First-principles data

We ran DFT-HSE06 on F$_5$Mn$_3$O (C2/m) and found that its largest magnitude of the magnetisation integrated over one Mn-centred atomic sphere is 4.20 Bohr magnetons.

We ran DFT-HSE06 on Ba$_2$TiVO$_6$ (barium titanium vanadium oxide) (I4/mmm) and found that its largest magnitude of the magnetisation integrated over one V-centred atomic sphere is 0.78 Bohr magnetons.

We ran DFT-HSE06 on CoGa$_2$F$_9$ (cobalt gallium fluoride) (C2/m) and found that its largest magnitude of the magnetisation integrated over one Co-centred atomic sphere is 3.22 Bohr magnetons and its largest magnitude of the magnetisation integrated over one F-centred atomic sphere is 0.12 Bohr magnetons.

We ran DFT-HSE06 on K$_3$Na$_2$IrO$_6$ (potassium sodium iridium oxide) (C2/m) and found that its largest magnitude of the magnetisation integrated over one Ir-centred atomic sphere is 0.81 Bohr magnetons and its largest magnitude of the magnetisation integrated over one O-centred atomic sphere is 0.27 Bohr magnetons.

When Ba$_6$FS$_{15}$Ti$_5$ (C222$_1$) is calculated with DFT-HSE06, the largest magnitude of the magnetisation integrated over one Ti-centred atomic sphere is 0.39 Bohr magnetons.

We ran DFT-HSE06 on Mg2Nb2MoO8 (C2/c) and found that its largest magnitude of the magnetisation integrated over one Mo-centred atomic sphere is 1.65 Bohr magnetons and its largest magnitude of the magnetisation integrated over one Nb-centred atomic sphere is 0.23 Bohr magnetons.

When BaW$_2$O$_6$ (barium tungsten oxide) (C2/m) is calculated with DFT-HSE06, the largest magnitude of the magnetisation integrated over one W-centred atomic sphere is 0.44 Bohr magnetons.

We ran DFT-HSE06 on Hg$_2$RhF$_8$ (mercury rhodium fluoride) (P-1) and found that its largest magnitude of the magnetisation integrated over one Rh-centred atomic sphere is 0.60 Bohr magnetons.

When Cl$_5$Cs$_2$FNb (I4mm) is calculated with DFT-HSE06, the largest magnitude of the magnetisation integrated over one Nb-centred atomic sphere is 0.42 Bohr magnetons.

We ran DFT-HSE06 on LiCuCo$_3$O$_8$ (lithium copper cobalt oxide) (C2/m) and found that its largest magnitude of the magnetisation integrated over one Co-centred atomic sphere is 0.98 Bohr magnetons, its largest magnitude of the magnetisation integrated over one Cu-centred atomic sphere is 0.58 Bohr magnetons and its largest magnitude of the magnetisation integrated over one O-centred atomic sphere is 0.11 Bohr magnetons.

When V2MoS6 (C2/m) is calculated with DFT-HSE06, the largest magnitude of the magnetisation integrated over one V-centred atomic sphere is 0.93 Bohr magnetons.

We ran DFT-HSE06 on CsNiBr$_4$ (cesium nickel bromide) (C2/m) and found that its largest magnitude of the magnetisation integrated over one Ni-centred atomic sphere is 1.37 Bohr magnetons and its largest magnitude of the magnetisation integrated over one Br-centred atomic sphere is 0.15 Bohr magnetons.